{"compound": "stannite Cu₂ZnGeS₄", "system": "Pb at the Zn position (PbZn), 1 in 4", "method": "PET-OMAD-S+D3(BJ) (machine-learned potential)", "substitution energy [eV]": 1.83}
{"compound": "Al₆AsSb₅", "space_group": "Cm, #8", "system": "P at the Sb position (PSb) (site 4 of 5), 1 in 30", "method": "r2SCAN+D4", "substitution energy [eV]": -0.73}
{"compound": "NbMo₃Se₈", "space_group": "P-6m2, #187", "system": "P at the Se position (PSe) (site 2 of 4), 1 in 24", "method": "rev-vdW-DF2", "substitution energy [eV]": 1.22}
{"compound": "CsPbInCl₆", "space_group": "P312, #149", "system": "Al at the Pb position (AlPb), 1 in 6", "method": "HSE06", "remark": "doubtful: it includes the strain energy of another functional's geometry", "substitution energy [eV]": 0.40}
{"compound": "Ga₅Al₂As₆Sb", "space_group": "R3m, #160", "system": "Sn at the Al position (SnAl) (next to 4 As), 1 in 6", "method": "r²SCAN", "remark": "doubtful", "substitution energy [eV]": 1.89}
{"compound": "La₂Ni₃AlGe₄", "space_group": "C222, #21", "system": "In at the Ge position (InGe) (site 1 of 3), 1 in 12", "method": "PBEsol", "substitution energy [eV]": 0.97}
{"compound": "Hf₄Zr₃Ti", "space_group": "Pmn2₁, #31", "system": "Nb at the Zr position (NbZr) (site 1 of 2), 1 in 12", "method": "HSE06", "substitution energy [eV]": 0.58}
{"compound": "K2BaTa3O9", "space_group": "P-3m1", "system": "W substituting for Ta (site 2 of 2), 1 in 6", "method": "HSE06", "remark": "doubtful: it includes the strain energy of another functional's geometry", "substitution energy [eV]": 3.27}
{"compound": "SbSeCl", "space_group": "R-3m, #166", "system": "Sn at the Sb position (SnSb), 1 in 8", "method": "HSE06+D3(BJ)", "remark": "doubtful: it includes the strain energy of another functional's geometry", "substitution energy [eV]": -0.19}
{"compound": "A15 Cr₃Ge", "system": "Mg at the Ge position (MgGe), 1 in 8", "method": "r2SCAN+rVV10", "substitution energy [eV]": 2.73}
{"compound": "Cr₂₃C₆", "space_group": "Fm-3m, #225", "system": "Al at the Cr position (AlCr) (4-fold site), 1 in 23", "method": "HSE06", "remark": "doubtful: it includes the strain energy of another functional's geometry", "substitution energy [eV]": -1.20}
{"compound": "CoSb2-type IrN₂", "system": "Al at the N position (AlN) (site 1 of 2), 1 in 24", "method": "r²SCAN", "remark": "doubtful", "substitution energy [eV]": 2.66}
{"compound": "Hf3Ta2S3Se7", "space_group": "P3m1", "system": "As substituting for S (site 2 of 3), 1 in 9", "method": "rVV10", "substitution energy [eV]": 2.53}
{"compound": "BaCu₂O₂", "space_group": "I4₁/amd, #141", "system": "Re at the Cu position (ReCu), 1 in 12", "method": "SevenNet-l3i5 (machine-learned potential)", "substitution energy [eV]": 2.72}
{"compound": "NiCl₂", "space_group": "P6₃mc, #186", "system": "Se at the Cl position (SeCl) (site 2 of 2), 1 in 16", "method": "PET-OMat-S (machine-learned potential)", "remark": "doubtful: it includes the strain energy of another functional's geometry", "substitution energy [eV]": 1.61}
{"compound": "Nb₇Ru₆B₈", "space_group": "P6/m, #175", "system": "Al at the B position (AlB) (6-fold site), 1 in 16", "method": "r²SCAN", "substitution energy [eV]": 1.06}